Calculations on BaPt6B4 in P6/mmm with r2SCAN yield a net magnetic moment of 0.0 μB per atom.

Calculations on Ta4FeS8 in P63/mmc with PBEsol yield a volume of 16 Å³ per atom.

With G0W0 from r²SCAN, we obtain for Pa2O4S in R-3m (start: r²SCAN) a least direct gap by G0W0 from r2SCAN of 3.20 eV and an excess of the least direct gap over the band gap by G0W0 from r2SCAN of 0.16 eV.

With PBE, we obtain for Mg7Dy in R-3m a volume of 24 Å³ per atom.

Calculations on TiZnMgO4 in P4322 with DD-r²SCANH with spin-orbit coupling yield an excess of the least direct gap over the band gap by DD-r2SCANH of 0.00 eV.

Calculations on MnYAs2 in P21/m with r2SCAN yield a largest atomic moment of 3.68 μB, a magnetisation of 0.00 T, a size of the spin polarisation at Fermi level of 0.0 % and a lead of parallel spins over the best other order of -30 meV per magnetic atom.

With HSE06, we obtain for trigonal ZrMo2O8 in P-3m1 a formation energy of -2.4 eV per atom.

Calculations on NbLiO3 in Pnma with PBE yield a net magnetic moment of 0.0 μB per atom.

Calculations on IrDySb in P-62m with PBE yield a density of 12.34 g/cm³, an energy above competing phases of 22 meV/atom and a states at Fermi level of 0.60 per eV per atom.

With r²SCAN+rVV10, we obtain for MoTlCl4 in C2/m a formation energy of -1.3 eV per atom.

With r2SCAN, we obtain for Mn2Bi2Tl3Cl13 in P1 a formation energy of -1.3 eV per atom.

Calculations on SnAu5K4 in Cm with r2SCAN yield a volume of 29 Å³ per atom.

Calculations on Al4Ce3Si6 in P-3m1 with r2SCAN (remark: the magnetic order is undecided) yield a largest atomic moment of 0.99 μB, a magnetisation of 0.13 T and a size of the spin polarisation at Fermi level of 21 %.

Calculations on ThCrS3 in Pnma (u: 5.8, double counting: following, kelvin: 600) with PBEsol+DMFT at 600 K with U = 5.8 eV, paramagnetic yield a paramagnet's gap by DMFT of 0.6 eV, a paramagnet's largest lasting local moment along one axis by DMFT of 3.9 μB and a largest instantaneous local moment along one axis by DMFT of 4.00 μB.

With r2SCAN, we obtain for In4EuLa in P63/mmc a density of 7.21 g/cm³, an energy above competing phases of 37 meV/atom, a cohesive energy of 3.24 eV/atom and a states at Fermi level of 0.64 per eV per atom.

With r²SCAN+rVV10, we obtain for Pb6Tl2Sb4Te7 in R-3m (without spin polarization) a formation energy of -0.3 eV per atom.